DFT results

[DFT-PBEsol] PtSeTe (P21/m), (010) surface plane, 7.8 Å thick: work function = 5.07 eV
[hybrid DFT (HSE06)] MnFe2PdNi2, (110) film, about 7 Å thick (on the ordered crystal's own axes), with Co for the outermost Mn: work function = 4.29 eV
[DFT-PBEsol] Ta4Ru3Al (P4/mmm), (110) surface plane, 8.5 Å thick: work function = 4.46 eV
[DFT-PBEsol] Ta2WC3 (I4/mmm), (001) surface plane, 13.2 Å thick: work function = 3.96 eV
[hybrid DFT (HSE06)] AgAl (P4/nmm), (100) surface plane, 4.3 Å thick (remark: doubtful): work function = 4.25 eV
[DFT (r2SCAN)] Fe2GeO5 (Cmcm), (001) surface plane, 9.4 Å thick: work function = 6.32 eV
[AM05] CrB-type ZrSi, (100) surface plane, 7.5 Å thick: work function = 3.53 eV
[optB88-vdW] NaZrS2 (R-3m), (11-20) surface plane, 5.4 Å thick: work function = 3.69 eV
[DFT-PBEsol] Co2GaGe2 (P-3m1), (0001) surface plane, 9.4 Å thick: work function = 4.67 eV
[DFT-PBEsol] La4InTe3 (I4/mmm), (100) surface plane, 16.0 Å thick: work function = 3.19 eV
[DFT-PBEsol] Pd3Te2 (R32), (0001) surface, 7.9 Å film: work function = 5.09 eV
[r²SCAN+SOC] Ti4Mo3 (R-3m), (0001) surface plane, 12.8 Å thick: work function = 3.95 eV
[DFT (r2SCAN)] Ir8Cu (I4/mmm), (110) surface plane, 5.7 Å thick: work function = 5.47 eV
[DFT-PBEsol] Sc2Pd2Ag (P4/mbm), (100) surface, 3.7 Å film: work function = 3.88 eV
[DFT-PBEsol] Co2NiAgAl4 (Cmmm), (100) surface plane, 6.0 Å thick: work function = 3.93 eV
[DFT-PBEsol] WPd12 (Im-3), (001) surface plane, 7.3 Å thick: work function = 5.07 eV